DFT results

* Si on Ga's site with added H near the interface of Al2O3 on cation-terminated In0.5Ga0.5As(001), 3.7 Å into the In0.5Ga0.5As from interface 1, the upper cation-terminated (001) face of In0.5Ga0.5As against Al2O3: HISS (remark: one site in one model; the passivant doesn't stay bonded at the defect; includes a wider rearrangement of the stack; the same calculation in HSE06 missed its lab check) transition level above valence band of In0.5Ga0.5As (+2/0) 0.59 eV